mTASK predicts that KLuIn2Br6 [R3] has a calculated bandgap energy of 5.5 eV.
PET-OMAD-S+D3(BJ) (machine-learned potential) predicts that Cd₃HgS₃Se [P3m1] has a bulk modulus B of 63 GPa.
r2SCAN0 gives Y₃Ga₂InN₆ [C2/m] a calculated lowest direct band-gap energy E_dir of 2.465 eV.
r2SCAN+D3(BJ) gives NaTaOCl4 [C2] (-2.4% biaxial strain in the (100) plane) (remark: without LO-TO splitting) a highest optical phonon frequency at Γ of 598 cm-1.
DFT (PBEsol) gives WRu₂Ga [Fm3̄m] (remark: without LO-TO splitting) a highest optical phonon frequency at Γ of 205 cm-1.
DFT (PBEsol) predicts that SrAgPd2Ga [I-4m2] (remark: without LO-TO splitting) has a highest optical phonon frequency at Γ of 188 cm-1.
WC gives ScTiAu₄Al₂ [P4/mmm] a density of states within about 0.2 eV of the Fermi energy of 0.350 states/eV per atom.
r2SCAN+SOC predicts that ordered Ba₀.₇₅Ca₀.₂₅ [Fm3̄m] has an atomic volume of 59 Å^3/atom.